Calculated properties

tetragonal P2SnZn (space group No. 115) by the Wannier-Mott model (on r2SCAN's masses and permittivity) (remark: by the Wannier-Mott model) => theoretical excitonic binding energy entering the optical bandgap 0.01 eV
KPa2ScP4 (space group R-3m) by r2SCAN => E_form -1.16 eV atom⁻¹
CsY2InSe4 (space group Pm) by r2SCAN => theoretical energy gap 1.95 eV
orthorhombic As2BeGe(320) (space group No. 29) by r2SCAN => E_surf 0.94 J m⁻²
rhombohedral Al2CuF15In2 (space group No. 167) by r2SCAN+rVV10 (remark: the magnetic order is undecided) => magnetization M 0.10 μB/atom
monoclinic CaGaO6ScSi (space group No. 14) by HSE06 => theoretical smallest direct band-gap energy Eg,dir 6.33 eV, theoretical band gap including spin-orbit coupling 6.33 eV
tetragonal MgTe4Zn3(102) (space group No. 121) by r2SCAN => non-dissociative H2 adsorption energy with the r2SCAN functional -0.09 eV
rhombohedral B14Ca6O42TcZr7 (space group No. 148) by HSE06 => theoretical energy gap 3.64 eV
SrZrTiTaN4 (space group R3m) by r2SCAN => average surface energy of the equilibrium crystal shape 1.09 J m⁻², percentage of total facet area from the dominant form in the equilibrium morphology 80 %, equilibrium morphology flatness 1.16, elongation of the equilibrium crystal shape 1, Wadell sphericity of the Wulff polyhedron 0.84, E_f of a 5 nm nanoparticle -1.401 eV atom⁻¹
tetragonal Cr5FeMn2N8 (space group No. 123) by r2SCAN => theoretical energy gap 0.00 eV
monoclinic Ca4O28Re7 (space group No. 15) by r2SCAN => E_form -2.17 eV atom⁻¹
Nd3As3Se2 (space group C2/m) by r2SCAN+rVV10 => E_form -1.65 eV atom⁻¹
orthorhombic Cu2Ni9V3(010) (space group No. 65) by RPBE (remark: on (010), next to Cu and Ni) => DFT-RPBE CO2 dissociation barrier starting from the gas-phase molecule 1.17 eV, transition-state energy ETS for dissociative adsorption of CO2 with the RPBE functional 1.17 eV
orthorhombic OSiTh (space group No. 63) by r2SCAN => E_form -2.40 eV atom⁻¹
rhombohedral Bi12In19IrO48 (space group No. 148), no spin by r2SCANh => theoretical smallest direct band-gap energy Eg,dir 2.54 eV, volumetric mass density 8.00 g/cc
orthorhombic BiO7Y3(011) (space group No. 63) by r2SCAN => VBM depth below vacuum 6.09 eV
orthorhombic Li6O2Te (space group No. 69), no spin by HSE06 => E_form -1.55 eV atom⁻¹
rhombohedral AsNd3Se3 (space group No. 161) by PBEsol's harmonic phonons (remark: 4f levels left out) => zero-point renormalization of the band gap at fixed lattice parameters -40 meV, ΔEg(300 K) at fixed lattice parameters -84 meV
monoclinic B2O4Zn (space group No. 15) by r2SCAN => E_form -2.29 eV atom⁻¹
trigonal HMoNO (space group No. 156) by HSE06 => theoretical smallest direct band-gap energy Eg,dir 2.90 eV
trigonal BiPd3SbTe2 (space group No. 156) by r2SCAN+rVV10 => atomic volume 22.9 A^3/atom
Pb2Zr2O7 (space group Imma), no spin by r2SCAN => E_form -2.38 eV atom⁻¹
monoclinic Co3Mn4O14 (space group No. 9) by r2SCAN+U => atomic volume 11.3 A^3/atom
monoclinic GaTe4Y5(10-1) (space group No. 15) by r2SCAN => non-dissociative NH3 adsorption energy with the r2SCAN functional -1.08 eV